Simulation summary

diamond cubic Si (Fd-3m), Sb on Si's site next to interstitial N, charge +1, spin 1/2, about Cs symmetry, nucleus: Si with 1 N at 1.73 Å and 2 Si at 2.29 Å, with the most spin by PBEsol on HSE06 geometries (remark: sensitive to the k-mesh; the isotropic part lacks core polarization) → A<sub>iso</sub>(²⁹Si) -89.7 MHz, axial component b of the ²⁹Si hyperfine tensor (A∥ = a + 2b) -33.0 MHz
O at the Σ5 CSL twist boundary on the (001) plane of fcc Rh, replacing Rh, 1.38 solute atoms per nm² by PBEsol + Landauer transport (remark: the same calculation in r2SCAN missed its lab check on pure metals' clean boundaries; the solute changed the boundary's structure; may not be converged) → added area-specific resistance vs. the undoped boundary 0.038 fΩ m², resistance–area product (RA) 0.460 fΩ m², mean electron reflectance 52.1 %, areal Landauer conductance 1.133 ×10¹⁵ S/m²
F-terminated amorphous HfO<sub>2</sub> (6.7 F nm⁻²), MoF6 adsorbed, surface cell area 1.19 nm² by transition-state theory on r2SCAN+rVV10 (remark: not checked against measurements; includes a rearrangement of the surface; one patch of a glass that a learned potential made; the slab has a lower form) → molecular desorption activation energy from the local Arrhenius slope at 250 °C 1.61 eV, log10 of the pre-exponential factor for molecular desorption in s⁻¹ at 250 °C 18.0, log10(k<sub>des</sub>/s⁻¹) for molecular desorption at 150 °C -1.1, log10(k<sub>des</sub>/s⁻¹) for molecular desorption at 250 °C 2.6, log10(k<sub>des</sub>/s⁻¹) for molecular desorption at 350 °C 5.0, log10(k<sub>des</sub>/s⁻¹) for molecular desorption at 450 °C 6.8
SiFI(a) → SiF(a) + I(a) on the Si-terminated (111) face of NiSi<sub>2</sub> by rev-vdW-DF2 (remark: this method missed its lab check; no saddle, as the path falls straight to the products; the top lies below the separated reactants or products) → energy barrier of the proposed pathway from the adsorbed reactant -0.04 eV
Lu-substituted wurtzite GaN (33.3% cation-site substitution), zero external stress, random alloy modelled by one Ga<sub>32</sub>Lu<sub>16</sub>N<sub>48</sub> SQS, no domain walls by r2SCAN+rVV10 (remark: this method missed its lab check) → piezoelectric charge constant d33 14.1 pm/V, piezoelectric charge constant d31 -5.8 pm/V, piezoelectric charge constant d15 -4.1 pm/V, d<sub>33</sub>,f of a substrate-clamped film along the c axis 7.81 pm/V
lanthanum ditelluride (Pma2), structure optimized with r2SCAN, axes chosen so that c > a > b by HSE06 + Boltzmann transport with a constant mean free path (remark: the same calculation in r2SCAN missed its lab check; without dispersion, so weakly bound layers or chains may lie too far apart; its Fermi surface is small, so slight doping could change this greatly; so anisotropic that a polycrystal's value can lie far from the mean) → initial slope dρ_H/dB of the ordinary Hall resistivity for B ∥ a at 295 K (negative if electron-like) -2250 ×10⁻¹⁰ m³/C, ordinary low-field Hall coefficient R<sub>H</sub> for B ∥ b at 295 K (negative for electrons) -1230 ×10⁻¹⁰ m³/C, initial slope dρ_H/dB of the ordinary Hall resistivity at 295 K for B ∥ c (negative if electron-like) 814 ×10⁻¹⁰ m³/C, ordinary Hall effect (OHE) coefficient averaged over orientations at 295 K (weak field, negative for electrons) -891 ×10⁻¹⁰ m³/C
Mo (bcc) sigma-5 (210)[001] symmetric tilt boundary containing Cl, most stable interstitial site, solute coverage of 1 atom per 0.89 nm² by r²SCAN (remark: this method missed its lab check) → solute binding energy relative to a substitutional site in bulk Mo, negative if bound -1.98 eV
Cu (Fm-3m), free-standing 0.72 nm thick (100) film, 4 atomic layers, with 7.8 O atoms/nm² adsorbed in an ordered layer on the top face, 300 K, current along [001] by r²SCAN (remark: not checked against measurements) → Sharvin conductance per unit width 6.68 G₀/nm, ballistic Landauer conductance per cross-sectional area G/A 0.724 ×10¹⁵ S/m², ballistic conductance per unit area relative to bulk 0.654, CRTA conductivity divided by the bulk value at identical τ 0.546, ballistic conductance relative to the clean film along the same crystal direction 0.645
polar orthorhombic (Pca21) Hf0.5Zr0.5O2 with La on 12.5% of the cation sites and F on 6.25% of the anion sites, stress-free, one quasi-random Hf14Zr14La4O60F4 cell, uniform polarization reversal through the tetragonal structure by r2SCAN+rVV10 (remark: the tetragonal structure is distorted) → mean distance moved by the anions relative to the cations 0.493 Å, path-averaged Z* per anion -1.83 e
NH<sub>2</sub>CH<sub>2</sub>CH<sub>2</sub>NH<sub>2</sub> on the Al/Ni-terminated (110) surface of NiAl by detailed balance with unit sticking on r2SCAN+rVV10//rev-vdW-DF2 (remark: the same calculation in rev-vdW-DF2 missed its lab check on binding energies) → desorption rate constant at 200 °C, log10(k/s⁻¹) 1.0, desorption rate constant at 300 °C, log10(k/s⁻¹) 3.9, desorption rate constant at 400 °C, log10(k/s⁻¹) 6.0
pristine iridium (111) substrate, C atom (bonded to 2 H and 2 C; one of 2 alike) of intact adsorbed Ru(EtCp)2, coverage 0.98 × 10¹⁴ cm⁻² by r2SCAN+rVV10 (remark: partly dissociated, with a bond stretched by over 18%; at best metastable, as a reacted form is lower) → shortest C–H bond length 1.09 Å, maximum bond distance r<sub>max</sub>(C–H) 1.10 Å, shortest C-C bond distance 1.50 Å, maximum C–C bond length 1.52 Å, vertical offset Δz from the highest non-H atom of the pre-adsorption surface 5.0 Å
nitrogen-on-oxygen substitutional defect in amorphous indium-gallium-zinc oxide (In:Ga:Zn molar ratio of 1:2:1), O site, d(Ga–O) = 1.82, 1.87 Å and d(In–O) = 2.08 Å in the defect-free cell by r²SCAN (remark: a learned potential made the glass; not checked against measurements, and a related check on crystals missed; one site in one model) → transition level (+1/−1) above E<sub>v</sub> 0.74 eV
Ti-site-substituted SrTiO<sub>3</sub> in the perovskite structure (1 Hf per 8 f.u.), stress-free, space group R3, pseudocubic axes a ≤ b ≤ c by GGA-PBEsol (remark: the same calculation in PBEsol on the r2SCAN+rVV10 structure missed its lab check) → electronic dielectric constant along a 5.76, clamped-ion permittivity along the b axis 5.76, optical permittivity ε<sub>∞</sub> along c 5.76
gaseous [InCl2I]2 by PBE0-D3(BJ) → dipole moment μ 0.01 D, HOMO level -8.27 eV, theoretical frontier orbital energy gap 5.29 eV, E<sub>ZPE</sub> 16.8 kJ/mol, standard molar entropy S°_m(298 K) 541 J/(mol K), strongest IR band position (harmonic) 250 cm-1
perovskite BaSnO3, (111) film at +2% biaxial strain, space group R-3m by HSE06 on r2SCAN+rVV10 geometries (remark: not checked against measurements; functionals give different space groups) → theoretical band gap E<sub>g</sub> 2.19 eV
homogeneous gas reaction ScCl<sub>3</sub> + SiF<sub>2</sub> → Sc(SiClF<sub>2</sub>)Cl<sub>2</sub> (bond insertion) by ωB97X-D3(BJ) (remark: the bond is only partly broken in the product) → reaction entropy change ΔS at 298 K and a pressure of 1 bar -155.1 J/(mol K), zero-point energy correction to the reaction enthalpy 6.0 kJ/mol
Rh_2 on clean TaC(100), lowest-energy structure lying parallel to the surface by r2SCAN+rVV10 → shortest Rh-Rh distance in the cluster 2.66 Å, shortest bond length to surface C 1.89 Å, overall charge state of the cluster from Bader charge analysis -0.82 e, total Hirshfeld spin moment of the cluster 0.0 μB, metal–support adhesion energy of the whole cluster, with the free cluster held in its adsorbed shape (positive if bound) 8.16 eV
elementary step SiH<sub>2</sub>OCH(CH<sub>2</sub>N(CH<sub>3</sub>)<sub>2</sub>)(CH<sub>3</sub>)* → SiHOCH(CH<sub>2</sub>N(CH<sub>3</sub>)<sub>2</sub>)(CH<sub>3</sub>)* + H* on NiSi(111) with mixed Ni/Si termination by harmonic transition-state theory on r2SCAN+rVV10//rev-vdW-DF2 (remark: the same calculation in rev-vdW-DF2 missed its lab check on barriers; the barrier may be too low, as DFT didn't follow the whole path) → log10(k<sub>f</sub>/s⁻¹) at 200 °C 11.3, log10(k<sub>f</sub>/s⁻¹) at 300 °C 11.7, log10(k<sub>f</sub>/s⁻¹) at 400 °C 11.9
aqueous-phase Si–Cl bond breaking by F⁻ attack on a Si(SiH<sub>3</sub>)<sub>3</sub>–Cl cluster representing silicon after halogen etching, microsolvated by 3 extra waters, 1 mol/L etchant, associative route by LC-ωPBE-D3(BJ)/SMD//B3LYP-D4 (remark: this method missed its lab check) → reactant-complex free energy at 25 °C, referenced to the free reactants 34.6 kJ/mol, ΔG of the adduct intermediate with respect to the separate reactants at 25 °C -10.0 kJ/mol, relative free energy of the product complex (PC) at 25 °C, with the sum of the isolated reactants set to zero -22.4 kJ/mol
low-density a-InGaZnO<sub>4</sub> model with ρ = 5.24 g·cm⁻³, In atom (bonded to 6 O; 3.99 Å from the defect) at an O vacancy (charge 0; the missing O was bonded to 1 Ga and 2 Zn; nearest metals Ga at 1.6 Å, Zn at 1.7 Å, Zn at 2.1 Å, Zn at 2.9 Å and Ga at 3.0 Å) by HSE06 on r2SCAN geometries (remark: such values missed their lab check, which had only other elements; a learned potential made the glass; includes a lasting rearrangement of the glass) → indium-115 quadrupolar coupling C_Q 330 MHz
amorphous phase of In-Ga-Zn-O with 2:1:1 cation stoichiometry, O atom (bonded to 4 In; to 3 In without the defect; 3.02 Å from the defect) at an O vacancy (charge 0; the missing O was bonded to 2 In and 1 Ga; nearest metals In at 1.6 Å, In at 1.8 Å, In at 2.7 Å, Ga at 2.8 Å and Ga at 3.4 Å) by LAK on r2SCAN geometries (remark: such values missed their lab check; a learned potential made the glass; the sign means little, as η is near 1) → ¹⁷O quadrupole coupling C_Q (eQV_zz/h) -1.64 MHz
gas-phase dissociative electron attachment e⁻ + SiPhF3 → SiPhF2⁻ + F by PBE0-D3(BJ)//ωB97X-D3(BJ) (remark: not checked against measurements) → 0 K thermochemical threshold energy 4.99 eV
reaction Ti(CH3CH(CH3)O)4(NH3)* → Ti(CH3CH(CH3)O)4(NH2)* + H* on N/Ti-terminated TiN(100) by r2SCAN+rVV10//rev-vdW-DF2 (remark: the same calculation in rev-vdW-DF2 missed its lab check; the barrier may be too low, as DFT didn't follow the whole path) → energy barrier for the surface reaction from the adsorbed initial state 2.48 eV
displacement of one H<sub>2</sub>O from [Mn(H<sub>2</sub>O)<sub>6</sub>]²⁺(aq) by C<sub>2</sub>H<sub>2</sub>N<sub>3</sub>⁻(aq) to form [Mn(C<sub>2</sub>H<sub>2</sub>N<sub>3</sub>)(H<sub>2</sub>O)<sub>5</sub>]⁺(aq), ligand, in any protonation state: 1,2,4-triazole by PBE0-D3(BJ)/SMD//B3LYP-D4 with no outer waters (remark: the same calculation in ωB97M-V/SMD missed its lab check; the method's mean absolute error on like measurements is 8.8 log units) → log10 K<sub>assoc</sub> at T = 25 °C 9.0
beta-Si3N4 (P63/m), interstitial O, neutral, 1e20 defects/cm³, averaged over directions by PBEsol (partly with r2SCAN force constants) + T-matrix and Boltzmann transport (remark: the same calculation in r2SCAN missed its lab check; this method makes the pure crystal's conductivity far too high) → phonon thermal conductivity at 300 K with mean free paths limited to 20 nm by boundary scattering 19.1 W/m-K, phonon thermal conductivity at 300 K with mean free paths limited to 100 nm by boundary scattering 40.2 W/m-K, phonon thermal conductivity at 300 K with mean free paths limited to 1000 nm by boundary scattering 74.9 W/m-K
FeSi-type RuSi (P213), I on Si's site, with the pure elements as reservoirs by r2SCAN with HSE06 band edges (remark: an unsure finite-size correction; not checked against measurements) → formation energy for E<sub>F</sub> in the middle of the band gap 6.03 eV, favoured charge state with the Fermi energy at the middle of the band gap 2 e
hydroxylated α-Al2O3(0001), with 15.3 bridging OH per nm², surface O atom (bonded to H and 2 Al, and to Hf of the adsorbate; donating 2 H bonds to O; level with the adsorbate-free surface's top heavy atom; one of 3 alike) beside intact adsorbed Hf(OMe)4, coverage 0.73 per nm² by r2SCAN ΔSCF on r2SCAN+rVV10 geometries (remark: its lab check passed, but had no case like this) → O 1s XPS binding energy referred to the vacuum level of the surface before adsorption and calibrated to a single measured peak 535.78 eV, oxygen 1s core-electron binding energy shift (ΔCEBE) from the same level in the substrate 1.54 eV, initial-state part of BE(O 1s) − BE(substrate O 1s) 1.03 eV, core-hole screening contribution to the O 1s BE shift relative to the substrate signal 0.51 eV
gas-phase reaction of Co(NH<sub>2</sub>) with a free electron to produce Co and the NH<sub>2</sub>⁻ anion by CCSD(T)//ωB97X-D3(BJ) (remark: not checked against measurements) → 0 K thermochemical threshold energy 2.24 eV
α-cristobalite SiO2(101) with 4.9 single silanols per nm², etch step (*O)3SiF + PF3(g) → (*O)2SiF2 + *OPF2 (PF3 breaking the Si-O back bond), 1.63 nm² cell by transition-state theory on HSE06-D3(BJ)//r2SCAN+rVV10 (remark: r2SCAN+rVV10 missed its lab check on barriers) → log10 of the rate of passage through the TS in s⁻¹ per free site from the gas-phase reactant at 1 Torr and 25 °C -32.1, log10 of the rate of passage through the TS in s⁻¹ per free site from the gas-phase reactant at 1 Torr and 250 °C -17.9, log10 of the rate of passage through the TS in s⁻¹ per free site from the gas-phase reactant at 1 Torr and 600 °C -10.1, log₁₀[k(25 °C)/s⁻¹] for reaction from the adsorbed complex -25.8, log₁₀[k(250 °C)/s⁻¹] for reaction from the adsorbed complex -9.8, log₁₀[k(600 °C)/s⁻¹] for reaction from the adsorbed complex -1.3
the reaction Ru(C6H6)(tmm)(g) + 11/2 O2(g) → Ru(s) + C6H6(g) + 4 CO2(g) + 3 H2O(g), tmm: trimethylenemethane by ωB97M-V with measured sublimation enthalpies (remark: this method missed its lab check) → Δ<sub>r</sub>H(298 K) -25.99 eV
F-43m 3C-SiC with Bi impurities filling 3.7% of the C sites (N_Bi = 1.8×10²¹ cm⁻³), periodically repeated neutral dopants, lattice constants fixed at the undoped r2SCAN values, no SOC by HSE06 on r2SCAN geometries (remark: not checked against measurements) → E<sub>F</sub> − E<sub>CBM</sub> 0.649 eV
gaseous Ca(NEt2)2 by PBE0-D3(BJ) → dipole moment μ 3.28 D, HOMO level -4.79 eV, theoretical frontier orbital energy gap 3.83 eV, E<sub>ZPE</sub> 716.5 kJ/mol, standard molar entropy S°_m(298 K) 531 J/(mol K), strongest IR band position (harmonic) 2898 cm-1